A neutral In vacancy in La7In (Fm-3m) (32-atom cell, La-rich) was studied in HSE (remark: doubtful: it includes the strain energy of another functional's geometry), where its defect formation energy equals 0.99 eV.
A neutral Br vacancy (site 2 of 2) in Tl2PdClBr3 (Amm2) (28-atom cell, from the pure elements) was studied in r²SCAN, where its defect formation energy equals 2.09 eV.
Within WC, a neutral tungsten vacancy (V_W) (site 1 of 2) in W2NbTiN4 (Amm2) (vs. pure elements, 24 atoms/cell) (remark: doubtful: it includes the strain energy of another functional's geometry) is found to have a defect formation energy of 1.80 eV.
A neutral fluorine vacancy (V_F) in a sheet of copper trifluoride (in the fluorine-rich limit, using a cell of 32 atoms) was studied in rMS-RPBEl (remark: doubtful: it includes the strain energy of another functional's geometry), where its defect formation energy equals 1.40 eV.
The neutral potassium self-interstitial (K_i) in TiKPSe5 (P-1) (vs. pure elements, 32 atoms/cell) was studied in MACE-MPA-0 (machine-learned potential), where its defect formation energy equals -1.65 eV.
Within r²SCAN, a neutral Cu vacancy (site 2 of 4) in AgCu8In3 (P3m1) (36-atom cell, from the pure elements) is found to have a defect formation energy of 0.59 eV.
A neutral aluminum-on-zinc antisite (Al_Zn) in AlZn2Pt (P6_3/mmc) (vs. pure elements, 32 atoms/cell) was studied in r2SCAN+SOC (remark: doubtful: it includes the strain energy of another functional's geometry), where its defect formation energy equals -0.55 eV.
A neutral nickel vacancy (V_Ni) (site 1 of 2) in Al16Ni7Ti6 (Fm-3m) (vs. pure elements, 29 atoms/cell) was studied in HSE (remark: doubtful: it includes the strain energy of another functional's geometry), where its defect formation energy equals 1.92 eV.